Simulation summary

We ran DFT (PBEsol) on Fe3Co2Ni5 [P3m1, trigonal] and found that its formation energy from the elements is 0.02 eV atom⁻¹. When GdSbO4 [P2/c, monoclinic] is calculated with HSE06 hybrid DFT, the formation energy from the elements is -2.38 eV atom⁻¹. When Ni3PtSi4Ge4 [I4/mmm, tetragonal] is calculated with HSE06 hybrid DFT (remark: doubtful: it includes the strain energy of another functional's geometry), the formation energy from the elements is -0.29 eV atom⁻¹. We ran revTPSS on CdSe [P42/mnm, tetragonal] (remark: doubtful: it includes the strain energy of another functional's geometry) and found that its formation energy from the elements is -0.52 eV atom⁻¹. Experiment gives CdSe (P63mc) a formation enthalpy of -136.1 kJ/mol (298 K). When MgPt2Al [P4/mmm, tetragonal] is calculated with r2SCAN+SOC (remark: doubtful: it includes the strain energy of another functional's geometry), the formation energy from the elements is -0.99 eV atom⁻¹. We ran DFT (PBEsol) on Sn3Ge2SiC2 [Pm, monoclinic] and found that its formation energy from the elements is 0.64 eV atom⁻¹. We ran HSE06 hybrid DFT on Be2Sn2PAs3 [C2] and found that its formation energy from the elements is -0.27 eV atom⁻¹. When Ba2Sn2S3O3 [Fmmm] is calculated with r2SCAN meta-GGA, the formation energy from the elements is -1.68 eV atom⁻¹. When Y4ScSb5 [I4/m] is calculated with SevenNet-l3i5 (machine-learned potential), the formation energy from the elements is -1.12 eV atom⁻¹. We ran DFT-LDA on InAl6N7 [Imm2, orthorhombic] (remark: doubtful: it includes the strain energy of another functional's geometry) and found that its formation energy from the elements is -1.51 eV atom⁻¹. When Mg2CdZn2Se5 [Imm2, orthorhombic] is calculated with DFT (PBEsol), the formation energy from the elements is -0.86 eV atom⁻¹. When an ultrathin sheet of HfTiSnS6 [Cm, monoclinic] (1-layer slab) is calculated with r2SCAN+D3(BJ), the formation energy from the elements is -1.24 eV atom⁻¹. We ran GAM on Cs2CaCl2I2 [I4/mmm, tetragonal] (remark: doubtful: it includes the strain energy of another functional's geometry) and found that its formation energy from the elements is -1.92 eV atom⁻¹. When a sheet of SnPt2Se6 [P-31m] (1 layer) is calculated with r2SCAN+D3(BJ), the formation energy from the elements is -0.38 eV atom⁻¹. When La6In2GaGe [F222] is calculated with PET-MAD-S 1.6 (machine-learned potential), the formation energy from the elements is -0.64 eV atom⁻¹. When SrCaGe [P-62m] is calculated with HSE06 hybrid DFT (remark: doubtful: it includes the strain energy of another functional's geometry), the formation energy from the elements is -0.61 eV atom⁻¹. We ran PET-OMat-S (machine-learned potential) on ScHf2N3 [P-3m1, trigonal] and found that its formation energy from the elements is -1.92 eV atom⁻¹. When Mo8Rh4Al3Ni [I4/mmm, tetragonal] is calculated with PET-OMat-S (machine-learned potential), the formation energy from the elements is -0.14 eV atom⁻¹. We ran r2SCAN+D3(BJ) on an ultrathin sheet of TaPt2S2Se4 [Cm, monoclinic] (1-layer slab) and found that its formation energy from the elements is -0.50 eV atom⁻¹. When BaPbTa15O32 [R3, rhombohedral] is calculated with r2SCAN meta-GGA, the formation energy from the elements is -2.91 eV atom⁻¹. When SnCd3S4 [I-42m, tetragonal] is calculated with HSE06 hybrid DFT, the formation energy from the elements is -0.55 eV atom⁻¹. When Au5Sn2Sb2 [C2/m] is calculated with N12 (remark: doubtful: it includes the strain energy of another functional's geometry), the formation energy from the elements is -0.02 eV atom⁻¹. We ran r2SCAN+SOC on ZrTi3Ge2 [I4mm, tetragonal] (remark: doubtful: it includes the strain energy of another functional's geometry) and found that its formation energy from the elements is -0.71 eV atom⁻¹. We ran LAK on Mo3Ga2B2 [Immm, orthorhombic] (remark: doubtful: it includes the strain energy of another functional's geometry) and found that its formation energy from the elements is 0.13 eV atom⁻¹.